- CsAsBr4 (P-1): r²SCAN+rVV10 magnetic moment 0.00 μB/atom
- Ag16BiAl15Se8S24 (P1): r²SCANh theoretical band gap 2.63 eV
- wurtzite AlN (P63mc), no spin: r²SCAN+rVV10 density 3.28 g/cm³, cohesive energy 5.95 eV/atom [observed: AlN (P63mc): cohesive energy = 5.76 eV per atom (heats of formation); AlN (wurtzite, P63mc): density = 3.26 g/cm³ (300 K)]
- Zr5Sn3(10-10) (P6_3/mcm): DFT-LDA surface energy 1.77 J/m2
- La4N2Se3 (C2/c): r²SCAN+rVV10 density 6.00 g/cm³, energy above competing phases -63 meV/atom, cohesive energy 5.99 eV/atom
- Al4TiO8 (C2/m): HSE theoretical band gap 4.26 eV
- CsAsSe3 (P21): a fit to the RPA's screening (on r²SCAN's bands) inverse range of the screening 1.14 Å⁻¹
- Gd11InAl20O48 (F222): HSE theoretical band gap 5.89 eV
- Magnéli phase tetravanadium heptoxide: HSE theoretical least direct gap 2.16 eV, density 4.74 g/cm³, energy above competing phases 3 meV/atom [observed: band gap = 0.15 eV]
- InGeSe3 (P-31m), interstitial O: the study of a defect in DD-RSH-CAM (with r²SCAN+rVV10's lattice and size correction) defect's acceptor level by DD-RSH-CAM, above the valence-band top 1.32 eV, defect's deepest level by DD-RSH-CAM, from the nearer band edge 0.33 eV
- HgCd4Te5 (I-4m2), V_{Te}^{×} center, μ_Te at the Te-rich limit: r²SCAN+rVV10 formation energy 1.87 eV
- Nb3B4 (Immm), dilute V impurity: r²SCAN heat of solution of V -0.99 eV, heat of solution of V at saturation 0.30 eV, change of volume by one atom of V -4.2 Å³